Computed values

The point defect Bi_{Hf} in cubic SnHfSrRaO6 (space group F-43m, No. 216) (1 in 4) was studied in PBEsol0, where its calculated largest eigenvalue gap in the neighborhood of the Fermi level equals 2.767 eV, its calculated energy separation between the highest filled and lowest empty states equals 1.231 eV, its total spin magnetic moment of the cell equals 0.999 Bohr magnetons and its maximum local spin moment equals 0.240 Bohr magnetons.

Within AM05, trigonal Zn4Mg4S5Se3 (space group P3m1, No. 156) is found to have a calculated largest eigenvalue gap in the neighborhood of the Fermi level of 1.714 eV and a calculated energy separation between the highest filled and lowest empty states of 1.714 eV.

Within r²SCANh, rhombohedral MgPdF6 (magnesium palladium fluoride) (space group R-3, No. 148) is found to have a calculated largest eigenvalue gap in the neighborhood of the Fermi level of 3.511 eV and a calculated energy separation between the highest filled and lowest empty states of 3.511 eV.

In8As3Sb5 (space group R3m) was studied in B3LYP, where its calculated largest eigenvalue gap in the neighborhood of the Fermi level equals 0.347 eV and its calculated energy separation between the highest filled and lowest empty states equals 0.347 eV.

The point defect v_{H}[0] (site 3 of 3) in orthorhombic BaH4O3 (space group Pmc21, No. 26) (32-atom cell) was studied in HSEsol, where its calculated largest eigenvalue gap in the neighborhood of the Fermi level equals 3.071 eV, its calculated energy separation between the highest filled and lowest empty states equals 3.071 eV, its total spin magnetic moment of the cell equals 1 Bohr magnetons and its maximum local spin moment equals 0.599 Bohr magnetons.

Cd2ZnS3 (space group P63mc) was studied in r²SCAN50, where its calculated largest eigenvalue gap in the neighborhood of the Fermi level equals 4.976 eV and its calculated energy separation between the highest filled and lowest empty states equals 4.976 eV.

Within optPBE-vdW, the point defect Ni_{Cr}[0] in orthorhombic Na2NiCrF7 (sodium nickel chromium fluoride) (space group Imma, No. 74) (44-atom cell) (remark: not the ground state) is found to have a calculated largest eigenvalue gap in the neighborhood of the Fermi level of 1.086 eV and a calculated energy separation between the highest filled and lowest empty states of 0.000 eV.

The point defect Zn_{V} in orthorhombic MgVO3 (magnesium vanadium oxide) (space group Cmcm, No. 63) (12.5% Zn) was studied in DD-r²SCANH (remark: doubtful), where its calculated largest eigenvalue gap in the neighborhood of the Fermi level equals 2.451 eV.

Within DFT-PBEsol, Mg3Pb4S3Se4 (space group Cm) is found to have a calculated largest eigenvalue gap in the neighborhood of the Fermi level of 0.249 eV and a calculated energy separation between the highest filled and lowest empty states of 0.249 eV.

The point defect Cl_{O} (site 2 of 4) in triclinic CaSbO4 (space group P-1, No. 2) (1 in 16) was studied in DFT-HSE06, where its calculated largest eigenvalue gap in the neighborhood of the Fermi level equals 1.473 eV, its calculated energy separation between the highest filled and lowest empty states equals 1.361 eV, its total spin magnetic moment of the cell equals 1 Bohr magnetons and its maximum local spin moment equals 0.164 Bohr magnetons.

The point defect Ag_{Al} in cubic double perovskite strontium aluminum tantalate (1 in 4) was studied in DFT-HSE06, where its calculated largest eigenvalue gap in the neighborhood of the Fermi level equals 3.006 eV and its calculated energy separation between the highest filled and lowest empty states equals 0.000 eV.

Within HSE12, a neutral Sc vacancy (site 2 of 2) in LiSc2BiO6 (space group R3) (40-atom cell) is found to have a calculated largest eigenvalue gap in the neighborhood of the Fermi level of 3.267 eV, a calculated energy separation between the highest filled and lowest empty states of 3.267 eV, a total spin magnetic moment of the cell of 3 Bohr magnetons and a maximum local spin moment of 0.729 Bohr magnetons.

Within DFT-HSE06, FrRuF6 (space group R-3m) is found to have a calculated largest eigenvalue gap in the neighborhood of the Fermi level of 3.833 eV, a calculated energy separation between the highest filled and lowest empty states of 3.833 eV and a maximum local spin moment of 1.899 Bohr magnetons.

The point defect At_{i}[0] in trigonal NiLaO6At (space group P312, No. 149) (27-atom cell) was studied in DFT-r2SCAN (remark: doubtful), where its calculated largest eigenvalue gap in the neighborhood of the Fermi level equals 0.313 eV and its calculated energy separation between the highest filled and lowest empty states equals 0.000 eV.

Within DFT-r2SCAN, monoclinic KAlS2 (potassium aluminum sulfide) (space group C2/c, No. 15) is found to have a calculated largest eigenvalue gap in the neighborhood of the Fermi level of 4.072 eV and a calculated energy separation between the highest filled and lowest empty states of 4.072 eV.

orthorhombic ordered Mg2.5Zn0.5N2 (space group Pmmn, No. 59) was studied in DFT-HSE06, where its calculated largest eigenvalue gap in the neighborhood of the Fermi level equals 2.059 eV and its calculated energy separation between the highest filled and lowest empty states equals 2.059 eV.

The point defect v_{Mg}[0] in trigonal MgCdZnSe3 (magnesium cadmium zinc selenide) (space group P3m1, No. 156) (54-atom cell) was studied in r²SCAN+D3(BJ)-ATM (remark: doubtful: the moment doesn't fit the electron count, so bands are partly filled on this k-mesh), where its calculated largest eigenvalue gap in the neighborhood of the Fermi level equals 1.494 eV and its calculated energy separation between the highest filled and lowest empty states equals 0.000 eV.

The point defect In_{Mg} in tetragonal MgZnSn2As4 (magnesium zinc tin arsenide) (space group I-4, No. 82) (1 in 5) was studied in DFT-r2SCAN, where its calculated largest eigenvalue gap in the neighborhood of the Fermi level equals 0.440 eV and its calculated energy separation between the highest filled and lowest empty states equals 0.000 eV.

rock-salt SrO (space group Fm-3m) was studied in PBEsol+SOC, where its calculated largest eigenvalue gap in the neighborhood of the Fermi level equals 3.147 eV and its calculated energy separation between the highest filled and lowest empty states equals 3.147 eV. When it is measured, the band gap is 5.77 eV.

The point defect I_{S} (site 3 of 3) in monoclinic Cd3MgS3Se (space group Pm, No. 6) (1 in 12) was studied in r²SCAN+rVV10, where its calculated largest eigenvalue gap in the neighborhood of the Fermi level equals 1.663 eV and its calculated energy separation between the highest filled and lowest empty states equals 0.000 eV.

Within DFT-HSE06, monoclinic Na2Li2RuO4 (sodium lithium ruthenium oxide) (space group C2/m, No. 12) (remark: not the ground state) is found to have a calculated largest eigenvalue gap in the neighborhood of the Fermi level of 2.265 eV, a calculated energy separation between the highest filled and lowest empty states of 2.265 eV and a maximum local spin moment of 1.312 Bohr magnetons.

Within DFT-HSE06, Pt substituting for Ir in IrN2 (space group P21/c) (1 in 12) is found to have a calculated largest eigenvalue gap in the neighborhood of the Fermi level of 0.763 eV, a calculated energy separation between the highest filled and lowest empty states of 0.763 eV, a total spin magnetic moment of the cell of 1 Bohr magnetons and a maximum local spin moment of 0.374 Bohr magnetons.

Within DFT-PBEsol, S substituting for O (site 7 of 7) in La2Zr2GeO9 (space group C2/m) (1 in 18) is found to have a calculated largest eigenvalue gap in the neighborhood of the Fermi level of 3.509 eV and a calculated energy separation between the highest filled and lowest empty states of 3.509 eV.

The point defect Al_{Cd} (site 1 of 2) in rhombohedral Cd2HgSe3 (cadmium mercury selenide) (space group R3, No. 146) (1 in 8) was studied in DFT-r2SCAN, where its calculated largest eigenvalue gap in the neighborhood of the Fermi level equals 0.431 eV and its calculated energy separation between the highest filled and lowest empty states equals 0.000 eV.